Simulation summary

At the LDA level, CsKCl2 in P4/mmm (remark: doubtful: the cell and its end members may not have kept one structure) shows an energy of mixing ΔE_mix (reference states: CsCl and KCl, both in space group Pm-3m) of 40.78 meV per atom.